First-principles data

| formula | space group | case | method | calculated band-gap energy [eV] |
|---|---|---|---|---|
| Na2Hf2O5 | C2/m | - | DD-PBE0 | 6.64 |
| Si4C3Ge | I-42m | +1% uniaxial strain along [110], other dimensions held | PBEsol | 0.00 |
| RaMgPH | P3m1 | +0.5% biaxial strain in the (0001) plane | HSE06 | 2.66 |
| SiBiSe₃ | R3̄, no. 148 | - | rev-vdW-DF2 | 0.59 |